Simulation summary

Formula & Space group & Functional & Remark & Highest optical phonon frequency at Γ [cm-1] \\
\hline
Zn4SnTe5 & Imm2, #44 & GGA-PBEsol & without LO-TO splitting & 190 \\
Ga2CuIr2CoTi2 & P-4m2, #115 & MACE-MPA-0 (machine-learned potential) & without LO-TO splitting & 272 \\
PbSi5C6 & Pmm2, #25 & GFN1-xTB (tight binding) & without LO-TO splitting & 839 \\
In2Ga3AsBi4 & Imm2, #44 & GGA-PBEsol & without LO-TO splitting & 200 \\